Simulation summary

Calculations on the (010) face of intermetallic Sc₃Ru₂Co in Cmmm (6.6 Å thick layer) with DFT-HSE06 yield a work function φ of 4.30 eV.
With r2SCAN+D3(BJ)-ATM, we obtain for Cu₂ZrS₃ (copper zirconium sulfide) in C2/m an average volume per atom of 18.4 Å³/atom.
Calculations on an Au_Pt center (next to 3 Ge, 5 Pt and 2 Si) in ordered Pt₃Ge₁.₅Si₀.₅ in C2/m (1/18 substitution) with DFT-HSE06 (remark: doubtful: it includes the strain energy of another functional's geometry) yield a substitutional energy of 1.19 eV.
Calculations on a P_As center in Zr₆FeAs₂ (zirconium iron arsenide) in P6̄2m (1/6 substitution) with DFT-r2SCAN yield a mean density of states in a window of roughly ±0.4 eV centred on EF of 0.865 states/eV per atom.
With MGGAC, we obtain for YLu₂AlN (yttrium lutetium aluminum nitride) in P4/mmm a mean density of states in a window of roughly ±0.4 eV centred on EF of 0.384 states/eV per atom.
Calculations on a Hg_In center (site 2 of 2) in intermetallic Mg₁₂PtIn₃ in P4/mmm (1/6 substitution) with DFT-PBEsol yield a substitutional energy of -0.35 eV.
Calculations on the (11-20) surface of Cr2GaC in R3m (8.5 Å film) with BEEF-vdW yield a work function φ of 4.39 eV.
Calculations on the (110) face of intermetallic Ba₅Sr₄Mg in P4/mmm (12.3 Å thick layer) with DFT-HSE06 (remark: doubtful) yield a mean density of states in a window of roughly ±0.2 eV centred on EF of 1.110 states/eV per atom.